{"compound": "SiCl2 adsorbed on fluorinated α-Al2O3(0001), with 15.3 bridging F per nm²", "system": "coverage 0.73 per nm², intact", "method": "r2SCAN+rVV10", "shortest nonbonded Cl···F distance between adsorbate Cl and surface F [Å]": 3.24, "largest change in d(Si–Cl) from the free to the adsorbed molecule [Å]": 0.006}
{"compound": "Si-I", "system": "Co in an interstitial position complexed with an In substitutional, ground-state configuration in each charge state", "method": "DD-r2SCAN", "Ω_rel at q = 0 [Å3]": 13.7, "biaxial strain coefficient of the formation energy, (001) plane, tensile strain positive, charge state q = 0 [meV/%]": -107, "minimum ∂E_form/∂ε over orientations, uniaxial tension along [110] with lateral relaxation, charge state 0 [meV/%]": -64, "strain derivative of the defect formation energy for uniaxial stress along [110] (tensile strain positive), charge state 0, maximum over defect orientations [meV/%]": -37}
{"compound": "reaction Al(hfac)* → Al* + hfac* on Rh(211)", "system": "hfac: hexafluoroacetylacetonate", "method": "r2SCAN+rVV10//rev-vdW-DF2", "remark": "this method puts whole depositions too far uphill; the slab's lower magnetic state isn't used", "reaction energy with each species adsorbed separately [eV]": 1.06}
{"compound": "isolated neutral In–Sn atom pair", "system": "lowest electronic state found, head-on collision, vs. center-of-mass energy", "method": "scalar-relativistic CCSD(T)", "remark": "not checked against measurements", "r_min at 1 eV [Å]": 2.128, "r_min at 3 eV [Å]": 1.991, "r_min at 10 eV [Å]": 1.762, "r_min at 30 eV [Å]": 1.513, "r_min at 100 eV [Å]": 1.236}
{"compound": "Si-terminated TiSi(210) (unit cell with b < c < a) with an adsorbed layer of SiCl", "system": "simulation cell of 0.97 nm² in the surface plane", "method": "rev-vdW-DF2", "Φ(θ = 1.0 nm⁻²) [eV]": 4.72, "adsorbate Bader charge, averaged over the adlayer, at 1.0 adsorbates/nm² [e]": -0.45, "Φ(θ = 2.1 nm⁻²) [eV]": 4.77, "adsorbate Bader charge, averaged over the adlayer, at 2.1 adsorbates/nm² [e]": -0.37, "Φ(θ = 4.1 nm⁻²) [eV]": 5.02, "adsorbate Bader charge, averaged over the adlayer, at 4.1 adsorbates/nm² [e]": -0.35}
{"compound": "pristine InP(110)", "system": "surface P atom (bonded to 3 In, and to Hf of the adsorbate; 0.3 Å below the adsorbate-free surface's top heavy atom) beside the adsorbed product of the step Hf(NMe2)4 → Hf(NMe2)3* + NMe2*, surface coverage 0.68 nm⁻²", "method": "r2SCAN ΔSCF on r2SCAN+rVV10 geometries", "remark": "its lab check passed, but had no case like this; the product may have lower forms", "P 2p3/2 BE (vs. E_vac of the adsorbate-free surface, one-point calibration to experiment) [eV]": 133.34, "P 2p3/2 core-level shift with respect to the substrate line [eV]": 0.01, "initial-state component of the P 2p3/2 binding energy shift with respect to the substrate line [eV]": -0.20, "relaxation contribution to the P 2p3/2 chemical shift with respect to the substrate peak [eV]": 0.21}
{"compound": "zinc-blende GaAs", "space_group": "F-43m", "system": "vacant Ga site complexed with a vacant As site, charge +1, spin 1/2, about Cs symmetry, nucleus: As with 3 Ga at 2.41 to 2.44 Å, 3.63 Å from the atom with the most spin, mean of 2 alike", "method": "HSE06", "remark": "sensitive to the k-mesh; the isotropic part lacks core polarization; in a test radical the isotropic part was over 25% off the all-electron value", "Fermi contact hyperfine constant of ⁷⁵As [MHz]": 131, "⁷⁵As dipolar hyperfine coupling A_dip (A∥ = A_iso + 2A_dip) [MHz]": 17.3}
{"compound": "interstitial hydrogen in amorphous gallium zinc oxide (Ga:Zn = 5:1)", "system": "charge -1, hydroxyl O bonded to Ga at 2.01 and 2.01 Å, next O at 2.35 Å from H", "method": "r2SCAN", "remark": "a learned potential made the glass; this method's wavenumbers just missed their lab check", "O-H stretching vibration wavenumber without anharmonic correction [cm-1]": 3672, "O-H bond length [Å]": 0.970, "QB(H) [e]": 0.58}
{"compound": "isolated neutral K–Lu atom pair", "system": "lowest-energy state found, with respect to the isolated atoms", "method": "scalar-relativistic LDA", "remark": "not checked against measurements", "interaction energy ΔE_int at 2.2 Å [eV]": 1.743, "interaction energy ΔE_int at 2.4 Å [eV]": 0.828, "interaction energy ΔE_int at 2.6 Å [eV]": 0.312, "interaction energy ΔE_int at 2.8 Å [eV]": 0.025, "interaction energy ΔE_int at 3 Å [eV]": -0.109, "interaction energy ΔE_int at 3.25 Å [eV]": -0.332}
{"compound": "WO2Cl adsorbed on Si-terminated tetragonal WSi2(112)", "method": "optB88-vdW//rev-vdW-DF2", "remark": "the same calculation in rev-vdW-DF2 missed its lab check on binding energies", "ΔG_ads (harmonic approximation, 200 °C, 10 Pa) [eV]": -3.21, "ΔG_ads (harmonic approximation, 300 °C, 10 Pa) [eV]": -2.91, "ΔG_ads (harmonic approximation, 400 °C, 10 Pa) [eV]": -2.61}
{"compound": "Cl in place of one Ti atom 4.2 Å below the Al-terminated γ-TiAl(110) surface", "system": "indices of the four-atom cell", "method": "RPBE on rescaled rev-vdW-DF2 geometries", "remark": "the same calculation in rev-vdW-DF2 missed its lab check on pure metals", "substitutional formation energy E_f (μ_Cl from gaseous HCl minus 1/2 H2, μ_Ti from bulk solid Ti) [eV]": 2.68}
{"compound": "O-site N dopant in amorphous InGaZnO (In/Ga/Zn = 4/1/1)", "system": "O site, first-shell In at 2.12, 2.15, 2.17 and 2.20 Å in the undefected cell", "method": "DD-PBE0", "remark": "a learned potential made the glass; not checked against measurements, and a related check on crystals missed; a single hole may be bound too weakly; one site in one model", "(+1/0) donor level below the conduction band [eV]": 0.63, "(0/-1) acceptor level below the conduction band [eV]": 1.29, "(+1/0) donor level above the valence band [eV]": 2.23, "(0/-1) acceptor level above the valence band [eV]": 1.57}
{"compound": "the reaction MoF2* → MoF* + F* on Si-terminated hexagonal MoSi2(10-11)", "method": "r2SCAN+rVV10//rev-vdW-DF2", "remark": "this method puts whole depositions too far uphill", "reaction energy with each species adsorbed separately [eV]": -0.67}
{"compound": "Σ13 (320) symmetric tilt boundary about [001] in RuAl with the CsCl structure", "method": "PBEsol", "remark": "not checked against measurements; may depend on the cell's size", "work of separation of the interface [J/m2]": 3.74}
{"compound": "Si–O bond cleavage in Si(OSiH3)(OH)2-OSiH3 (a cluster model of SiO2) by HF in aqueous solution", "system": "1 further explicit water, etchant at 1 mol/L, associative path", "method": "PBE0-D3(BJ)/SMD//B3LYP-D4", "remark": "this method missed its lab check", "Gibbs free energy barrier at 25 °C (largest rise from the reactants or any preceding minimum) [kJ mol⁻¹]": 82.7, "log10 k (Eyring, per bond, k in s⁻¹, 25 °C, 1 M etchant)": -1.7}
{"compound": "one Ru atom adsorbed on two Mo monolayers grown pseudomorphically on W(110)", "method": "transition-state theory on RPBE with r2SCAN+rVV10's prefactor", "remark": "not checked against measurements; the added element's arrangement is assumed", "surface-diffusion hop rate per path, lowest-barrier direction, 25 °C [s⁻¹]": 3.4, "surface-diffusion hop rate per path, lowest-barrier direction, 100 °C [s⁻¹]": 790, "surface-diffusion hop rate per path, lowest-barrier direction, 250 °C [s⁻¹]": 390000, "surface-diffusion hop rate per path, lowest-barrier direction, 400 °C [s⁻¹]": 1.2e+07}
{"compound": "anatase TiO2 with 1 Er for Ti and 1 Ta for Ti in 8 formula units", "system": "lowest arrangement found, stress-free, space group P1", "method": "LDA", "remark": "not checked against measurements; 4f levels left out", "calculated Eg [eV]": 2.07}
{"compound": "interstitial O2 molecule in amorphous In-Ga-Zn oxide (In:Ga:Zn = 3:1:1)", "system": "averaged over sites bordering voids", "method": "r2SCAN", "remark": "a learned potential made the glass; not checked against measurements, and a related check on crystals missed", "defect correlation energy U_eff [eV]": 0.18}
{"compound": "aqueous equilibrium C10H18N2O8²⁺ ⇌ C10H17N2O8⁺ + H⁺", "system": "ligand, in any protonation state: ethylenediaminetetraacetate", "method": "r2SCAN-D4/SMD//B3LYP-D4 with 12 explicit outer waters", "remark": "the method's mean absolute error on like measurements is 2.0 log units", "acidity constant pK_a at 25 °C": -2.6}
{"compound": "ullmannite-type NiSbSe", "system": "relaxed using the r2SCAN functional", "method": "LAK", "average Fermi velocity [×10⁵ m/s]": 3.89}
{"compound": "Ti5P3", "space_group": "Pnma", "method": "RPBE//rev-vdW-DF2", "remark": "not checked against measurements", "formation free energy at 200 °C with harmonic phonons, referenced to solid Ti and black phosphorus [eV per atom]": -1.089, "formation free energy at 300 °C with harmonic phonons, referenced to solid Ti and black phosphorus [eV per atom]": -1.084, "formation free energy at 400 °C with harmonic phonons, referenced to solid Ti and black phosphorus [eV per atom]": -1.079}
{"compound": "otherwise H-covered diamond(001)-2×1", "system": "reaction H(g) + CH3* → CH2* + H2(g) (abstraction by a radical) at a surface C atom, neighbouring C atom carrying H, lateral cell area 1.01 nm²", "method": "RPBE//r2SCAN+rVV10", "remark": "not checked against measurements", "precursor-state adsorption energy before reaction (negative = bound) [eV]": 0.08, "E(separated products) − E(separated reactants) [eV]": -0.35, "product-complex energy relative to the separated reactants (products adsorbed, not yet desorbed) [eV]": -0.34, "E_des of the gaseous product [eV]": -0.02}
{"compound": "Ti2AlC", "space_group": "P6_3/mmc", "system": "O at a vacancy trap on the Al sublattice, nearest neighbors of O: 3 Ti", "method": "r2SCAN", "minimum O-Ti distance [Å]": 1.97, "distance from O to the nearest ideal Al lattice site (vacant) [Å]": 1.17}
{"compound": "isolated Mo adatom on Co(0001) whose top layer contains Zr at a fraction of 1/4", "method": "r2SCAN+rVV10", "remark": "not checked against measurements; functionals disagree on its spin; the added element's arrangement is assumed", "minimum activation energy for surface diffusion by hopping [eV]": 0.820}